First-principles data

r²SCAN ΔSCF on r²SCAN+rVV10 geometries gives a Cl atom (in Cl3Si; bonded to Si, and to 2 Mo of the surface) of the adsorbed product of the step SiCl4 → SiCl3* + Cl* on bare Mo(110) slab (at a coverage of 0.89/nm²) (remark: its lab check passed, but had no case like this; the product may have lower forms) a Cl 2p3/2 core-level binding energy (CLBE, Fermi-level reference, aligned to one measured peak) of 199.45 eV.

r²SCAN ΔSCF on r²SCAN+rVV10 geometries gives a Cl atom (bonded to Al of the surface; one of 2 alike) of reacted SiCl4 (split into Cl2Si (on O) and 2 × Cl (on Al)) on bare amorphous Al2O3 (coverage 0.90 per nm²) (remark: its lab check passed, but had no case like this; one small patch, and a learned potential made the glass; other products may be lower) an E_B(Cl 2p3/2) (adsorbate-free surface E_vac = 0, calibrated to one experimental line) of 204.45 eV.

r²SCAN ΔSCF on r²SCAN+rVV10 geometries predicts that a Cl atom (bonded to H, and to Ti of the surface) of intact adsorbed HCl on clean (001) face of TiSi₂ in the C54 structure (at a coverage of 0.64/nm²) (remark: its lab check passed, but had no case like this; the thin slab distorts; the surface is metastable, as it has a lower form; at best metastable, as a reacted form is lower) has a Cl 2p3/2 core-level binding energy (CLBE, Fermi-level reference, aligned to one measured peak) of 201.16 eV.

r²SCAN ΔSCF on r²SCAN+rVV10 geometries predicts that a Cl atom (in Cl3Si; bonded to Si, and to Ir of the surface) of reacted Si2Cl6 (split into Cl2Si (on Ir), Cl3Si (on Ir) and Cl (on Ir)) on bare Ir(111) slab (at a coverage of 0.98/nm²) (remark: its lab check passed, but had no case like this; other products may be lower) has a Cl 2p3/2 core-level binding energy (CLBE, Fermi-level reference, aligned to one measured peak) of 198.82 eV.

RPBE ΔSCF on r²SCAN+rVV10 geometries predicts that a Cl atom (in C2H6ClSi; bonded to Si, and to Ru of the surface) of reacted SiMe2Cl2 (split into C2H6ClSi (on O and Ru) and Cl (on Ru)) on Ru(0001) surface with a 1/4 ML p(2×2) oxygen adlayer in hcp hollow sites (at a coverage of 0.99/nm²) (remark: its lab check passed, but had no case like this; other products may be lower) has a Cl 2p3/2 core-level binding energy (CLBE, Fermi-level reference, aligned to one measured peak) of 199.56 eV.

PBEsol ΔSCF on r²SCAN+rVV10 geometries gives a Cl atom (bonded to 3 Co of the surface; one of 2 alike) of the adsorbed product of the step MoO2Cl* → MoO2* + Cl* (earlier: MoO2Cl2 dissociates at its bond to Cl) on bare Co(0001) (coverage 1.19 per nm²) (remark: its lab check passed, but had no case like this; the product may have lower forms) a Cl 2p3/2 core-level binding energy (CLBE, Fermi-level reference, aligned to one measured peak) of 198.69 eV.

HSE06 ΔSCF on r²SCAN+rVV10 geometries gives a Cl atom (no bond to the surface; accepting 3 H bonds from O) of reacted HCl (split into Cl (with no bond to the surface) and H (on O)) on hydroxylated MgO(111) (13.1 bridging OH/nm²) (at a coverage of 1.09/nm²) (remark: its lab check passed, but had no case like this; other products may be lower) an E_B(Cl 2p3/2) (adsorbate-free surface E_vac = 0, calibrated to one experimental line) of 200.35 eV.

PBEsol ΔSCF on r²SCAN+rVV10 geometries gives a Cl atom (bonded to Ge of the surface) of reacted BCl3 (split into BCl2 (on Ge) and Cl (on Ge)) on bare Ge(100), with buckled dimers (p(2×2)) (coverage 0.78 per nm²) (remark: its lab check passed, but had no case like this; other products may be lower) an E_B(Cl 2p3/2) (adsorbate-free surface E_vac = 0, calibrated to one experimental line) of 203.06 eV.

PBEsol ΔSCF on r²SCAN+rVV10 geometries predicts that a Cl atom (in Cl2MoO2; bonded to Mo) of reacted MoO2Cl2 (split into ClMo (on Al), 2 × O (on Al) and Cl (on Al)) on bare Al(111) slab (at a coverage of 0.91/nm²) (remark: its lab check passed, but had no case like this; other products may be lower) has a Cl 2p3/2 core-level binding energy (CLBE, Fermi-level reference, aligned to one measured peak) of 198.30 eV.

r²SCAN ΔSCF on r²SCAN+rVV10 geometries predicts that a Cl atom (bonded to Zr of the surface; accepting an H bond from O) of reacted Si(nPr)Cl3 (split into C3H7Cl2Si (on O and Zr) and Cl (on Zr)) on hydroxylated (-111) surface of monoclinic ZrO₂ with 4.5 bridging OH groups per nm² (at a coverage of 0.75/nm²) (remark: its lab check passed, but had no case like this; other products may be lower) has an E_B(Cl 2p3/2) (adsorbate-free surface E_vac = 0, calibrated to one experimental line) of 202.31 eV.

RPBE ΔSCF on r²SCAN+rVV10 geometries predicts that a Cl atom (bonded to Mo, and to 2 W of the surface) of intact adsorbed MoO2Cl2 on bare W(110) slab (at a coverage of 0.88/nm²) (remark: its lab check passed, but had no case like this; partly dissociated, with a bond stretched by over 18%; at best metastable, as a reacted form is lower) has a Cl 2p3/2 core-level binding energy (CLBE, Fermi-level reference, aligned to one measured peak) of 199.09 eV.

HSE06 ΔSCF on r²SCAN+rVV10 geometries predicts that a Cl atom (bonded to Si) of intact adsorbed SiH2Cl2 on amorphous InGaZnO4 with 6.9 OH per nm² (coverage 0.86 per nm²) (remark: its lab check passed, but had no case like this; one small patch, and a learned potential made the glass; the surface is metastable, as it has a lower form; at best metastable, as a reacted form is lower) has an E_B(Cl 2p3/2) (adsorbate-free surface E_vac = 0, calibrated to one experimental line) of 204.51 eV.

r²SCAN ΔSCF on r²SCAN+rVV10 geometries gives a Cl atom (in Cl2HHfO; bonded to Hf; one of 2 alike) of the adsorbed product of the step O-HfCl3* + H2O → O-HfCl2(OH)* + HCl (earlier: HfCl4 binds at O-H and loses Cl as HCl) on amorphous HfO₂ with 6.7 OH groups/nm² (at a coverage of 0.84/nm²) (remark: its lab check passed, but had no case like this; one small patch, and a learned potential made the glass; the product may have lower forms) an E_B(Cl 2p3/2) (adsorbate-free surface E_vac = 0, calibrated to one experimental line) of 203.31 eV.

PBEsol ΔSCF on r²SCAN+rVV10 geometries predicts that a Cl atom (bonded to 3 Rh of the surface; one of 2 alike) of reacted Si2Cl6 (split into 2 × Cl2Si (on Rh) and 2 × Cl (on Rh)) on bare Rh(111) slab (at a coverage of 1.01/nm²) (remark: its lab check passed, but had no case like this; other products may be lower) has a Cl 2p3/2 core-level binding energy (CLBE, Fermi-level reference, aligned to one measured peak) of 198.62 eV.

r²SCAN ΔSCF on r²SCAN+rVV10 geometries gives a Cl atom (bonded to Mo; one of 2 alike) of intact adsorbed MoO2Cl2 on Si(100)-(2×1), with one F on each dimer atom (coverage 0.85 per nm²) (remark: its lab check passed, but had no case like this; a bond of the surface opens; less sure, as electrons probably drifted into a level that the hole pulls down) an E_B(Cl 2p3/2) (adsorbate-free surface E_vac = 0, calibrated to one experimental line) of 204.75 eV.

r²SCAN ΔSCF on r²SCAN+rVV10 geometries predicts that a Cl atom (in BCl2; bonded to B; one of 2 alike) of reacted BCl3 (split into BCl2 (on O) and Cl (on Si)) on a-SiO₂ (4.1 F/nm²) (at a coverage of 0.69/nm²) (remark: its lab check passed, but had no case like this; one small patch, and a learned potential made the glass; the surface is metastable, as it has a lower form; other products may be lower) has an E_B(Cl 2p3/2) (adsorbate-free surface E_vac = 0, calibrated to one experimental line) of 206.30 eV.

PBEsol ΔSCF on r²SCAN+rVV10 geometries gives a Cl atom (in Cl3Zr; bonded to Zr) of the adsorbed product of the step O-H* + ZrCl4 → O-ZrCl3* + HCl on ZnO(0001) (wurtzite, hydroxylated, 5.6 bridging OH/nm²) (at a coverage of 0.92/nm²) (remark: its lab check passed, but had no case like this; the slab has an unscreened polarization field; the slab's own field lowers the top's lines by roughly 0.2 eV against the substrate's; the product may have lower forms) an E_B(Cl 2p3/2) (adsorbate-free surface E_vac = 0, calibrated to one experimental line) of 201.85 eV.

PBEsol ΔSCF on r²SCAN+rVV10 geometries predicts that a Cl atom (bonded to Si, and to Ti of the surface; one of 4 alike) of intact adsorbed SiCl4 on pristine TiN (100) facet (at a coverage of 0.86/nm²) (remark: its lab check passed, but had no case like this; at best metastable, as a reacted form is lower) has a Cl 2p3/2 core-level binding energy (CLBE, Fermi-level reference, aligned to one measured peak) of 199.55 eV.

PBEsol ΔSCF on r²SCAN+rVV10 geometries gives a Cl atom (in Cl2Hf; bonded to Hf, and to Ti of the surface) of the adsorbed product of the step HfCl3* → HfCl2* + Cl* (earlier: HfCl4 dissociates at its bond to Cl) on clean anatase TiO₂(101) surface (at a coverage of 0.86/nm²) (remark: its lab check passed, but had no case like this; the product may have lower forms) an E_B(Cl 2p3/2) (adsorbate-free surface E_vac = 0, calibrated to one experimental line) of 204.27 eV.

r²SCAN ΔSCF on r²SCAN+rVV10 geometries gives a Cl atom (no bond to the surface; accepting 3 H bonds from N) of reacted HCl (split into Cl (with no bond to the surface) and H (on N)) on AlN(0001) with 75% NH₂ and 25% NH₃ on the top-layer Al sites (at a coverage of 1.00/nm²) (remark: its lab check passed, but had no case like this; the slab has an unscreened polarization field; the slab's own field lowers the top's lines by roughly 0.55 eV against the substrate's; other products may be lower) an E_B(Cl 2p3/2) (adsorbate-free surface E_vac = 0, calibrated to one experimental line) of 200.77 eV.

PBEsol ΔSCF on r²SCAN+rVV10 geometries predicts that a Cl atom (in CH3Cl2Si; bonded to Si; one of 2 alike) of reacted SiMeCl3 (split into CH3Cl2Si (on Ni) and Cl (on Al and Ni)) on pristine NiAl (110) facet (at a coverage of 1.08/nm²) (remark: its lab check passed, but had no case like this; other products may be lower) has a Cl 2p3/2 core-level binding energy (CLBE, Fermi-level reference, aligned to one measured peak) of 199.19 eV.

r²SCAN ΔSCF on r²SCAN+rVV10 geometries predicts that a Cl atom (in Cl2Si; bonded to Si; one of 2 alike) of reacted SiCl2 (turned into Cl2H2NSi (with NH2 from the slab, on Si)) on NH₂/NH-terminated β-Si₃N₄(0001) with 6.0 NH₂ nm⁻² and 6.0 NH nm⁻² (at a coverage of 0.67/nm²) (remark: its lab check passed, but had no case like this; other products may be lower) has an E_B(Cl 2p3/2) (adsorbate-free surface E_vac = 0, calibrated to one experimental line) of 203.48 eV.

PBEsol ΔSCF on r²SCAN+rVV10 geometries gives a Cl atom (bonded to 3 Cu of the surface; one of 2 alike) of reacted SOCl2 (split into OS (on Cu) and 2 × Cl (on Cu)) on bare Cu(111) slab (at a coverage of 1.14/nm²) (remark: other products may be lower) a Cl 2p3/2 core-level binding energy (CLBE, Fermi-level reference, aligned to one measured peak) of 198.35 eV.